{"formula": "Ag3Pd3Sn2", "sg": "Pm", "xc": "DFT (PBEsol)", "density [g/cm³]": 10.93, "mean distance to the nearest neighbour [Å]": 2.778, "lattice constant a [Å]": 4.760, "lattice constant b [Å]": 4.651, "lattice constant c [Å]": 6.043, "β of the conventional cell [°]": 90.25}
{"formula": "Ga6Se7", "sg": "P21/m", "xc": "DFT (PBE)", "density [g/cm³]": 4.903, "mean distance to the nearest neighbour [Å]": 2.519, "lattice constant a [Å]": 9.181, "lattice constant b [Å]": 3.801, "lattice constant c [Å]": 19.16, "β of the conventional cell [°]": 100.5}
{"formula": "HgMgS2", "sg": "P4/mmm", "xc": "DFT (PBEsol)", "density [g/cm³]": 6.247, "mean distance to the nearest neighbour [Å]": 2.674, "lattice constant a [Å]": 3.782, "lattice constant c [Å]": 5.371, "mean distance from the Mg site to its 6 nearest neighbours [Å]": 2.678}
{"formula": "ordered ScVGe0.5Si0.5", "sg": "P4mm", "xc": "DFT (PBE)", "density [g/cm³]": 4.776, "mean distance to the nearest neighbour [Å]": 2.633, "lattice constant a [Å]": 3.758, "lattice constant c [Å]": 7.201, "mean distance from the Sc site to its first shell of neighbours [Å]": 3.001}
{"formula": "La2GeSiO7", "sg": "Cm", "xc": "DFT (PBEsol)", "density [g/cm³]": 4.905, "mean distance to the nearest neighbour [Å]": 1.814, "lattice constant a [Å]": 7.312, "lattice constant b [Å]": 9.513, "lattice constant c [Å]": 4.866, "β of the conventional cell [°]": 101.1}
{"formula": "SnTiBa2O6", "sg": "P4/mmm", "xc": "DFT (PBEsol)", "density [g/cm³]": 6.659, "mean distance to the nearest neighbour [Å]": 2.166, "lattice constant a [Å]": 4.068, "lattice constant c [Å]": 8.098, "mean distance from the Ba site to its 12 nearest neighbours [Å]": 2.872}
{"formula": "GaBiO3", "sg": "R3c", "xc": "DFT (PBEsol)", "density [g/cm³]": 9.003, "mean distance to the nearest neighbour [Å]": 2.014, "lattice constant a [Å]": 5.525, "lattice constant c [Å]": 13.68, "mean distance from the Ga site to its 6 nearest neighbours [Å]": 2.008}
{"formula": "WSnS3Se", "sg": "P3m1", "xc": "rev-vdW-DF2", "density [g/cm³]": 6.286, "mean distance to the nearest neighbour [Å]": 2.524, "lattice constant a [Å]": 3.507, "lattice constant c [Å]": 11.85, "mean distance from the W site to its 6 nearest neighbours [Å]": 2.523}